Calculated properties

[rev-vdW-DF2] Al(CH3CH(CH2)CH3)2(N(CH3)2) adsorbed on Al-terminated D023-ZrAl3(110) (remark: some starts fell apart, so it may be short-lived): minimum Al-Al bond length between adsorbate and surface = 2.87 Å, minimum adsorbate–surface Al–Zr distance = 3.43 Å, minimum adsorbate–surface N–Al distance = 1.99 Å, largest Al-C bond length inside the adsorbate = 2.02 Å, longest C-C bond length in the adsorbate = 1.54 Å, intramolecular Al–N bond length of the adsorbed species = 2.01 Å